Simulation summary

We ran DFT (r2SCAN) on barium tungsten fluoride (BaWF6) in P312 and found that its softest optical mode frequency at q = 0 (negative if unstable) is -29.45 cm-1.
When ordered Ga0.5Al0.5As0.75Sb0.25 in C2 (biaxially strained by -3% in the (001) plane) is calculated with PET-OMAD-S+D3(BJ) (machine-learned potential), the softest optical mode frequency at q = 0 (negative if unstable) is 57.39 cm-1.
When intermetallic Ta4Pt3 in P6/mmm is calculated with DFT-PBEsol, the softest optical mode frequency at q = 0 (negative if unstable) is 62.36 cm-1, the e-ph resistivity at 300 K (I ∥ ab) is 46.25 μΩ·cm, the c-axis electron-phonon resistivity at 300 K is 20.24 μΩ·cm, the electron-phonon coupling constant λ is 0.602 and the electron mean free path at 300 K is 3.821 nm.
We ran DFT (r2SCAN) on Na3TeF in Pm-3m (+3.6% [111] uniaxial strain, lateral dimensions fixed) and found that its softest optical mode frequency at q = 0 (negative if unstable) is 92.74 cm-1, its orientationally averaged electronic relative permittivity εr,∞ is 3.699, its orientationally averaged refractive index in the long-wavelength limit is 1.923 and its ne − no is 0.023.
When ordered Mg0.5Zn0.5SnO3 in R3 is calculated with MACE-MPA-0 (machine-learned potential), the softest optical mode frequency at q = 0 (negative if unstable) is 113.1 cm-1.
When ordered ZnS0.25Se0.25Te0.5 in Cm is calculated with DFT (r2SCAN), the softest optical mode frequency at q = 0 (negative if unstable) is 50.63 cm-1.
We ran DFT (r2SCAN) on MgGeN2 in P63/mmc and found that its softest optical mode frequency at q = 0 (negative if unstable) is -78.74 cm-1.
We ran DFT (r2SCAN) on Ra3SrTe4 in Cmmm and found that its softest optical mode frequency at q = 0 (negative if unstable) is 36.75 cm-1, its orientationally averaged electronic relative permittivity εr,∞ is 5.158 and its orientationally averaged refractive index in the long-wavelength limit is 2.271.
We ran DFT (r2SCAN) on BaPdBi2 in Cmcm and found that its softest optical mode frequency at q = 0 (negative if unstable) is 26.84 cm-1.
We ran GAM on ordered Sn0.8Ge0.2Te in R-3m and found that its softest optical mode frequency at q = 0 (negative if unstable) is -97.11 cm-1.
We ran PET-OMat-S (machine-learned potential) on lanthanum yttrium ruthenium silicide (LaYRu2Si2) in P4mm and found that its softest optical mode frequency at q = 0 (negative if unstable) is 99.82 cm-1.
We ran PET-OMAD-S (machine-learned potential) on CdIn4Sb4S in R3m and found that its softest optical mode frequency at q = 0 (negative if unstable) is 24.28 cm-1, its lattice thermal conductivity at 300 K, averaged over x, y and z is 3.804 W m-1 K-1, its basal-plane (⊥ c) lattice thermal conductivity at T = 300 K is 3.914 W m-1 K-1 and its direction-averaged lattice contribution to the thermal conductivity at 300 K with every element isotopically pure is 3.818 W m-1 K-1.
We ran DFT (r2SCAN) on ZrAgAl2 in P4/mmm and found that its softest optical mode frequency at q = 0 (negative if unstable) is 106.3 cm-1.
We ran DFT-PBEsol on intermetallic CrMn2Ga in Fm-3m (biaxially strained by +2.4% in the (001) plane) (remark: doubtful) and found that its softest optical mode frequency at q = 0 (negative if unstable) is 95.44 cm-1.
When HfTiMoZn in F-43m is calculated with hybrid DFT (HSE06), the softest optical mode frequency at q = 0 (negative if unstable) is 159.7 cm-1.
When MnZnSi in P4/nmm is calculated with HISS (remark: not the ground state; doubtful), the softest optical mode frequency at q = 0 (negative if unstable) is 67.94 cm-1.